Computed values

At the LAK ΔSCF on r²SCAN geometries level, an O atom (of a hydroxyl; neighbours Zn at 2.01 Å (which has 4 O), Zn at 2.06 Å (4 O), In at 2.34 Å (6 O); H at 0.968 Å; 0.97 Å from the defect) at interstitial H (charge -1; as a hydroxyl; nearest metals Zn at 2.6 Å, Zn at 2.7 Å, Zn at 2.8 Å, In at 2.9 Å and In at 3.3 Å) in a-InGaZnO₄ obtained at a quenching rate of 270 K ps⁻¹ (remark: a learned potential made the glass; metals trap two of the electrons, and in HSE06 such forms are almost never as stable as charge +1; includes a lasting rearrangement of the glass; without the cell's charged background, about 0.2 eV higher per unit of positive charge) shows an O 1s chemical shift in binding energy, referenced to the average of all O sites in the defect-free film of 1.57 eV.